formula; space group; system; functional; remark; result
bixbyite In2O3; Ia-3; Mg on In's site next to a vacancy of In, on the In site with 6 O neighbours at a mean 2.18 Å and the In site with 6 O neighbours at a mean 2.19 Å, net spin 3 μB at charge +1 and 2 μB at charge 0; HSE06; the same atoms are lower as another defect; "mass-weighted displacement ΔQ between the charge states (+1/0) 2.95 amu^½ Å; largest displacement of an atom between the charge states (+1/0) 0.16 Å"
cubic diamond (carbon); -; aluminum–vacancy complex (Al_C–Vac_C), total magnetic moment 1 μB for q = 0 and 2 μB for q = -1; DD-r2SCAN; -; "mass-weighted displacement ΔQ between the charge states (0/-1) 0.99 amu^½ Å; largest displacement of an atom between the charge states (0/-1) 0.17 Å"
α-quartz SiO2; P3221; S on O's site next to Zr on Si's site, net spin 1 μB at charge +3 and 0 μB at charge +2, in a metastable form at charge +2; r2SCAN; "it has rearranged away from the named sites; an unsure charge correction"; "mass-weighted displacement ΔQ between the charge states (+3/+2) 9.77 amu^½ Å; largest displacement of an atom between the charge states (+3/+2) 0.70 Å"
rhombohedral LaAlO3; R-3c; N on O's site, net spin 1 μB at charge 0 and 0 μB at charge -1; HISS; -; "mass-weighted displacement ΔQ between the charge states (0/-1) 2.68 amu^½ Å; largest displacement of an atom between the charge states (0/-1) 0.12 Å"
2H-tungsten disulfide; -; titanium atom occupying a tungsten lattice site (Ti_W), total magnetic moment 1 μB for q = -1 and 0 μB for q = -2; HISS; an unsure charge correction; "mass-weighted displacement ΔQ between the charge states (-1/-2) 0.70 amu^½ Å; largest displacement of an atom between the charge states (-1/-2) 0.02 Å"
aluminum nitride; -; zinc–vacancy complex (Zn_Al–Vac_N), total magnetic moment 1 μB for q = -1 and 0 μB for q = -2; DD-r2SCAN; -; "mass-weighted displacement ΔQ between the charge states (-1/-2) 1.73 amu^½ Å; largest displacement of an atom between the charge states (-1/-2) 0.14 Å"
HZO; Pc; hafnium vacancy defect (Vac_Hf), μ_tot(q = -2) = 0 μB, μ_tot(q = -3) = 1 μB, q = -3 in a metastable atomic configuration; r2SCAN; one charge is never the lowest (negative U); "mass-weighted displacement ΔQ between the charge states (-2/-3) 5.48 amu^½ Å; largest displacement of an atom between the charge states (-2/-3) 1.02 Å"
gallium nitride; -; beryllium–vacancy complex (Be_Ga–Vac_N), total magnetic moment 0 μB for q = +2 and 1 μB for q = +1; DD-r2SCAN; one charge is never the lowest (negative U); "mass-weighted displacement ΔQ between the charge states (+2/+1) 4.06 amu^½ Å; largest displacement of an atom between the charge states (+2/+1) 0.27 Å"
silicon; -; gallium–selenium complex (Ga_Si–Se_Si), total magnetic moment 0 μB for q = +1 and 1 μB for q = 0; r2SCAN; depends on the cell's size; "mass-weighted displacement ΔQ between the charge states (+1/0) 0.78 amu^½ Å; largest displacement of an atom between the charge states (+1/0) 0.05 Å"
interstitial H near the interface of SiO2 on relaxed Si0.75Ge0.25(001); -; 5.8 Å from interface 2 in a-SiO2, bonded to 1 O for q = +1 and to 1 Si for q = -1; HSE06; "one site in one model; one charge is only metastable; its depth differs with its charge; this method missed its lab check; includes rebonding"; mass-weighted displacement ΔQ between the charge states (0/-1) 8.1 amu^½ Å
c-boron nitride; -; antisite boron on the nitrogen sublattice (B_N), total magnetic moment 0 μB for q = +4 and 1 μB for q = +3; r2SCAN; "one charge is never the lowest (negative U); an unsure charge correction"; "mass-weighted displacement ΔQ between the charge states (+4/+3) 1.87 amu^½ Å; largest displacement of an atom between the charge states (+4/+3) 0.39 Å"
rutile SnO2; P42/mnm; vacancy of O, net spin 1 μB at charge +1 and 0 μB at charge 0; HISS; -; "mass-weighted displacement ΔQ between the charge states (+1/0) 3.47 amu^½ Å; largest displacement of an atom between the charge states (+1/0) 0.17 Å"